First-principles data

| Crystal | Space group | System | Method | Remark | Result | experimental value |
|---|---|---|---|---|---|---|
| gold (Au) | - | - | BLYP | - | elastic modulus C44 37.05 GPa | C44 = 42.3 GPa (single crystal, 298 K) |
| TiTa | P-6m2, hexagonal | - | DFT-PBE | - | mean density of states in a window of roughly ±0.2 eV centred on EF 1.436 states/eV per atom; Fermi velocity averaged over the Fermi surface 3.296 10⁵ m/s | - |
| cubic PbMoO₃ | - | - | DFT-PBE | doubtful: it includes the strain energy of another functional's geometry | formation energy -1.51 eV/atom | - |
| zinc-blende GaN | F-43m | at 4 GPa | r²SCAN+D3(BJ) | - | theoretical band gap 2.33 eV | GaN (zincblende, F-43m) at ambient pressure: band gap = 3.23 eV (298 K) |